First-principles data

[r²SCAN+rVV10] cubic CdSc2Se4 (space group Fd-3m, no. 227): volume = 25.3 Å³ per atom
[DFT (r2SCAN)] Ca4AuZr3V8O32 (space group Cm): volume = 12.8 Å³ per atom
[BEEF-vdW] cubic NiCu3 (space group Pm-3m, no. 221): density = 8.64 g/cm³, energy above competing phases = 18 meV/atom, states at Fermi level = 0.51 per eV per atom
[DFT (r2SCAN)] triclinic Lu16Bi15NbO48 (space group P1, no. 1) (remark: the magnetic order is undecided): largest atomic moment = 0.89 μB, magnetisation = 0.02 T, lead of parallel spins over the best other order = 0.0 meV per magnetic atom
[DFT (r2SCAN)] Sc2Mg2Ag (space group I4/mmm), neutral Sc vacancy: change of the net moment by a vacancy = 0.00 μB
[DFT (r2SCAN)] trigonal Pd2InSe3(0001) slab (space group P-3m1, no. 164): surface energy = 0.26 J/m²
[DFT (PBEsol)] monoclinic Sr2Ag3In (space group Cm, no. 8): magnetic moment = 0.00 μB per atom
[DFT (r2SCAN)] cubic Cu7Ge (space group Fm-3m, no. 225), boron interstitial defect: volume that one added B atom takes up = 10.6 Å³, change of the cell's net moment with one B atom added = 0.00 μB